Simulation summary

| Compound | Symmetry | System | Theory | Remark | Result |
|---|---|---|---|---|---|
| Si | Fd-3m | Rh on Si's site at the Frank partial of interstitial type, Burgers vector 1/3⟨111⟩, line along ⟨110⟩, fault plane (111), core structure: 5/7 ring, with every atom fourfold, one defect per 15.4 Å of line | dielectric-dependent r2SCAN hybrid on r2SCAN geometries | the same calculation in r2SCAN missed its lab check | defect–dislocation interaction energy at E_F = E_g/2 above the VBM, attraction counted as positive, charge 0 at the core and +1 in bulk 1.34 eV |
| SiC | P63mc, hexagonal | C-site B at the C-core 30° partial (Shockley type, basal plane), 4H polytype, Burgers vector 1/3⟨1-100⟩, line along ⟨11-20⟩, glide plane (0001), core structure: glide set, with its core atoms paired along the line, one defect per 12.3 Å of line | HSE06 on r2SCAN geometries | the same calculation in r2SCAN missed its lab check in Si | E_b to the dislocation (q = -1, E_b > 0 attractive) 0.88 eV; E_b to the dislocation (q = +1, E_b > 0 attractive) 2.34 eV; E_b to the dislocation (q = 0, E_b > 0 attractive) 1.52 eV |